First-principles data

## Al8P3As2Sb3 (space group Pm)
vdW-DF-C09 results
calculated energy gap: 0.64 eV

## Sc4AlN5 (space group I4/mmm)
GGA-PBE results
calculated energy gap: 0.00 eV

## ordered CuInS0.5Te0.5Se (space group C2, no. 5)
GGA-PBE results
calculated density: 5.431 g/cm³
average nearest-neighbor distance ⟨dNN⟩: 2.444 Å
a: 13.21 Å
unit-cell edge length b: 5.908 Å
c-axis lattice parameter: 5.894 Å
conventional-cell β: 116.3 deg

## CoIrPt4Ni2Si8 (space group Cm, no. 8)
PET-OMat-S (machine-learned potential) results
average volume per atom: 14.1 Å³ per atom

## orthorhombic perovskite strontium zirconium trioxide(001) surface (space group Pnma, no. 62), 11.5 Å film
r2SCAN+rVV10 results
electron affinity (EA): 1.78 eV

## caesium silver bismuth bromide double perovskite
PBE+D3(BJ) results
formation enthalpy: -1.45 eV per atom

## MnNiZn2(110) surface (space group P4/mmm, no. 123), 3.7 Å film
LDA results
calculated energy gap: 0.00 eV

## Al2NP (space group R3m), neutral H interstitial, 28-atom cell, from the pure elements
GGA-PBE results
remark: doubtful: it includes the strain energy of another functional's geometry
formation energy: 0.93 eV

## ordered Ga0.5Al0.5Sb0.5As0.5 (space group Pm, no. 6)
r²SCAN results
remark: doubtful: it includes the strain energy of another functional's geometry
formation enthalpy: -0.35 eV per atom

## 3R graphite (carbon), neutral single vacancy (V_C), 32-atom cell
r²SCAN results
M_tot per cell: 2 μ_B
largest atomic spin magnetic moment: 0.218 μ_B

## TiMoS2Se2 (space group P3m1, no. 156)
LDA results
near-Fermi-level density of states (DOS, window half-width ≈ 0.4 eV): 0.292 states/eV per atom

## ordered Ga0.5Al0.5N (space group P3m1, no. 156), Pb substituting for Ga (Pb_Ga) (site 1 of 2), 25% Pb
GGA-PBEsol results
remark: doubtful: the moment doesn't fit the electron count, so bands are partly filled on this k-mesh
calculated maximum gap around the Fermi energy: 0.443 eV
calculated electronic gap between occupied and empty levels: 0.000 eV

## Si2CGe (space group P3m1, no. 156), N substituting for C (N_C) (site 2 of 2), 1 in 8
LDA results
near-Fermi-level density of states (DOS, window half-width ≈ 0.4 eV): 0.167 states/eV per atom

## Na3AsSe4(100) surface (space group P-42_1c, no. 114), 7.4 Å film
GGA-PBE results
electron affinity (EA): 4.21 eV

## SnZnSe2 (space group R3m, no. 160)
PBE+D3(BJ) results
average volume per atom: 26.7 Å³ per atom

## W2S3Se (space group Pm), sheet, 2 layers
HSE06@PBE results
remark: doubtful
ionisation energy: 5.04 eV

## ordered In0.5Al0.5N (space group I-42d, no. 122)
PBE0@PBE results
calculated energy gap: 2.97 eV
experiment: In0.5Al0.5N (alloy, wurtzite, P63mc): optical gap = 2.56 eV (film, sputtered on sapphire, degenerate n-type 10^20-10^21 cm-3, Burstein-Moss shifted)

## rock-salt YN (space group Fm-3m), (001) surface, 9.8 Å film
GGA-PBEsol results
electron affinity (EA): 3.05 eV

## plumbous bromide (PbBr2) (space group Cmce, no. 64), nanosheet, 1 layer
rev-vdW-DF2 results
ionisation energy: 7.20 eV

## Co2NiSi6(100) surface (space group I4/mmm, no. 139), 3.8 Å film
GGA-PBEsol results
average nearest-neighbor distance ⟨dNN⟩: 2.277 Å
slab thickness d between the centres of the outermost atoms: 2.062 Å
minimum distance between any two atoms: 2.258 Å

## stannic selenide (SnSe2), nanosheet
GGA-PBE results
electron affinity (EA): 5.26 eV

## W2SSe3 (space group P2/m), sheet, 2 layers
PBE+D3(BJ) results
cleaving energy: 0.61 J/m^2

## AgSiF6 (space group P-1, no. 2), nanosheet, 1 layer
vdW-DF-cx results
cleaving energy: 0.56 J/m^2

## cobalt monoaluminide (CoAl) (space group P2_13, no. 198), neutral Al-on-Co antisite (Al_Co), 32-atom cell
r²SCAN results
remark: doubtful: the average over energy may be far from the value at the Fermi level itself, and can even change the other way
near-Fermi-level density of states (DOS, window half-width ≈ 0.4 eV): 0.596 states/eV per atom

## PdNiAl3 (space group P3m1), (11-20) surface, 6.1 Å film
PET-OMat-S (machine-learned potential) results
surface energy: 1.41 J/m^2

## WMo2C3 (space group P-6m2, no. 187)
LDA results
B0: 399 GPa

## ordered W0.5Mo0.5Si2 (space group Cmmm, no. 65)
LDA results
near-Fermi-level density of states (DOS, window half-width ≈ 0.4 eV): 0.122 states/eV per atom

## LuScTaNbO8 (space group P2, no. 3)
HSE results
calculated energy gap: 5.31 eV

## copper(II) diselenite (CuSe2O5) (space group P-1, no. 2), Bi substituting for Cu (Bi_Cu), 1 in 4
r2SCAN+rVV10 results
remark: doubtful: the moment doesn't fit the electron count, so bands are partly filled on this k-mesh
M_tot per cell: 0.631 μ_B
largest atomic spin magnetic moment: 0.468 μ_B

## TiIn(110) surface (space group P4/mmm, no. 123), 10.5 Å film
GGA-PBEsol results
vacuum work function: 4.17 eV

## alpha-elemental bismuth(10-11) surface, 18.6 Å film
GGA-PBEsol results
remark: doubtful
near-Fermi-level density of states (DOS, window half-width ≈ 0.2 eV): 0.193 states/eV per atom

## AlAs (space group Pa-3), neutral As vacancy, 32-atom cell, Al-rich
GGA-PBE results
remark: doubtful: it includes the strain energy of another functional's geometry
formation energy: 2.03 eV